{"compound": "titanium adatom on free-standing single-layer phosphorene", "method": "r2SCAN+rVV10", "remark": "the same atoms are lower as another defect; not checked against measurements", "binding energy of the free neutral atom to the sheet (positive if bound) [eV]": 3.32}
{"compound": "Mo", "space_group": "Im-3m", "system": "Al randomly substituted for Mo, 12.0 defects per 100 lattice sites", "method": "GGA-PBEsol", "smallest nearest-neighbour separation between aluminum atoms [Å]": 2.70, "minimum interatomic distance r_min for Al-Mo pairs [Å]": 2.67, "smallest nearest-neighbour separation between molybdenum atoms [Å]": 2.59}
{"compound": "gaseous NHF2", "system": "name: difluoroamine", "method": "ωB97X-D3(BJ)", "zero-point energy [eV]": 0.544}
{"compound": "Br/Au(100) with 5.9 Br atoms nm⁻² adsorbed on the originally clean surface", "system": "1.34 nm^2 surface supercell", "method": "r2SCAN+rVV10", "N_broken (back bonds, per cell)": 0.0}
{"compound": "zinc-blende GaAs", "space_group": "F-43m", "system": "B on Ga's site next to O on As's site, charge -1", "method": "r2SCAN meta-GGA", "Bader partial charge q on one gallium atom lying 5.6 Å from the defect center [e]": 0.65, "Bader partial charge q on one gallium atom lying 6.0 Å from the defect center [e]": 0.65}
{"compound": "a-Al2O3 with a surface OH coverage of 7.2 per nm²", "system": "reaction [C2H3O2]* + MoOF4 → F* + [C2H3O2]MoOF3* at a full inhibitor layer of acetic acid (bound by AcOH + OH* → C2H3O2* + H2O; 5.4 per nm²), less one molecule per cell,, simulation cell cross-section 1.11 nm²", "method": "HSE06-D3(BJ)//r2SCAN+rVV10", "remark": "not checked against measurements; an unconfirmed saddle; one patch of a glass that a learned potential made; the reference layer relaxed to a lower form; the slab has a lower form", "ΔE‡ relative to the separated reactants [eV]": -0.19, "energy barrier with respect to the adsorbed state [eV]": 0.85}
{"compound": "polar orthorhombic (Pca21) ZrO2 with Gd on 6.25% of the cation sites and compensating vacancies on 1.56% of the O sites", "system": "clamped to the polar phase's (111) plane at -1% biaxial strain, in its own lowest orientation, one quasi-random Zr30Gd2O63 cell", "method": "r2SCAN meta-GGA", "remark": "not checked against measurements", "smallest of the three pseudocubic lattice parameters [Å]": 5.089, "intermediate pseudocubic lattice constant [Å]": 5.129, "longest pseudocubic lattice constant [Å]": 5.266}
{"compound": "Ru adatom on Ru(0001) at a B step with a triangular microfacet and Cu at every third edge site", "method": "transition-state theory on PBEsol", "remark": "the same calculation in r2SCAN+rVV10 missed its lab check on barriers; functionals disagree on its spin; the added element's arrangement is assumed; the prefactor is assumed, and may be tenfold off", "k_ex,down per path (T = 25 °C) [s⁻¹]": 1.5e+07, "k_ex,down per path (T = 100 °C) [s⁻¹]": 1.8e+08, "k_ex,down per path (T = 250 °C) [s⁻¹]": 3e+09, "k_ex,down per path (T = 400 °C) [s⁻¹]": 1.4e+10}
{"compound": "a single Co adatom on Cu(100) with Al in a quarter of its top layer", "method": "r2SCAN+rVV10", "remark": "the added element's arrangement is assumed", "shortest distance to an Cu atom at the transition state of the lowest-barrier hop [Å]": 2.29, "vertical distance above the clean surface's outermost atom at the saddle of the minimum-barrier hop [Å]": 1.81, "net atomic charge from Bader analysis at the saddle of the easiest hop [e]": -0.21, "adatom local spin magnetic moment, magnitude, by Hirshfeld analysis at the saddle of the minimum-barrier hop [Bohr magnetons]": 2.11}
{"compound": "low-density amorphous structure of InGaZnO4 at 5.24 grams per cubic centimetre", "system": "O atom (bonded to 2 In and 1 Ga at 1.82 to 2.12 Å), non-defective cell, melt-quench realization 4", "method": "r2SCAN meta-GGA", "remark": "such values missed their lab check; a learned potential made the glass", "¹⁷O quadrupole coupling constant (C_Q) [MHz]": 5.65, "quadrupolar asymmetry": 0.41}
{"compound": "4H-SiC(0001):OH (1 OH per top Si)", "system": "band of the bend of OH bonded to Si (2 modes per cell) at the reacting site after the step O-H* + SiMe3(NMe2) → O-SiMe3* + HNMe2, supercell cross-section 1.0 nm²", "method": "r2SCAN+rVV10", "remark": "an idealized termination; the product may have lower forms", "harmonic freq. (intensity-weighted avg.) [cm-1]": 949}
{"compound": "TiAl3", "space_group": "I4/mmm", "system": "Ru_Al defect, energetically preferred inequivalent site, rich-limit μ set by the bulk elements or by vacancies forming spontaneously, secondary compounds excluded", "method": "optB86b-vdW on r2SCAN geometries", "remark": "not checked against measurements", "defect formation energy of dissolved Ru, Ti-rich chemical potentials, bulk Ru reference [eV]": -0.12, "defect formation energy of dissolved Ru, Al-rich chemical potentials, bulk Ru reference [eV]": 0.42}
{"compound": "amorphous Si3N4 with 4.3 NH2 and 4.3 NH per nm²", "system": "trichloro(cyclopentadienyl)hafnium adsorbed on a full inhibitor layer of acetylacetone (enol) (bound by Hacac + NH2* → C5H7O2* + NH3; 3.4 per nm²), less one molecule per cell,, 1.16 nm² cell", "method": "transition-state theory on optB88-vdW//r2SCAN+rVV10", "remark": "not checked against measurements; one patch of a glass that a learned potential made; the slab has a lower form; with estimated vibrations", "k_B T² d ln k_des/dT for molecular desorption at 250 °C [eV]": 1.11, "150 °C rate constant for desorption as the intact molecule, as log10(k/s⁻¹)": 7.5, "250 °C rate constant for desorption as the intact molecule, as log10(k/s⁻¹)": 10.0, "350 °C rate constant for desorption as the intact molecule, as log10(k/s⁻¹)": 11.7}
{"compound": "clean Si(001)-(2×1) under +1.5% biaxial strain", "system": "reaction SiH3CH3(g) → SiH2CH3* + H* (dissociative adsorption) at the two atoms of one dimer (bare Si and bare Si), periodic surface cell, 2.44 nm²", "method": "transition-state theory on HSE06-D3(BJ)//r2SCAN+rVV10", "remark": "r2SCAN+rVV10 missed its lab check on barriers", "lg(k/s⁻¹), adsorbed state → TS, at 800 °C": 10.9, "lg(k/s⁻¹), adsorbed state → TS, at 1000 °C": 11.1}
{"compound": "a-InGaZnO (In:Ga:Zn = 4:2:3)", "system": "In atom (bonded to 6 O; 3.75 Å from the defect) at interstitial H (charge -1; as H on metal; nearest metals Zn at 1.6 Å, In at 1.9 Å, In at 2.4 Å, In at 3.1 Å and In at 3.2 Å)", "method": "HSE06 on r2SCAN geometries", "remark": "such values missed their lab check, which had only other elements; a learned potential made the glass; usually not the lowest form at this charge; includes a lasting rearrangement of the glass", "¹¹⁵In nuclear quadrupole coupling constant (C_Q) [MHz]": -198}
{"compound": "hexagonal La2O3", "space_group": "P-3m1", "system": "vacancy of O, charge -2, spin 1, on the O site with 4 La at a mean 2.39 Å, about C3v symmetry, nucleus: La with 6 O at 2.37 to 2.85 Å, 3.75 Å from the atom with the most spin, mean of 3 alike", "method": "r2SCAN on HSE06 geometries", "net spin within the atom's Voronoi cell [electrons]": 0.179}